{"compound": "rock-salt LaP", "system": "temperature: 300, doping: 20", "method": "scattering in proportion to the density of states in PBEsol with spin-orbit coupling", "Seebeck coefficient at room temperature and an electron concentration of 10²⁰ cm⁻³ with a scattering rate proportional to the density of states [uV/K]": -50, "p-type Seebeck coefficient S (10²⁰ cm⁻³, 300 K, DOS-proportional scattering) [uV/K]": -32}
{"compound": "GaGe₂Te", "space_group": "R3m", "system": "temperature: 300, doping: 20", "method": "scattering in proportion to the density of states in r²SCAN", "Seebeck coefficient at room temperature and an electron concentration of 10²⁰ cm⁻³ with a scattering rate proportional to the density of states [uV/K]": 21, "p-type Seebeck coefficient S (10²⁰ cm⁻³, 300 K, DOS-proportional scattering) [uV/K]": 26}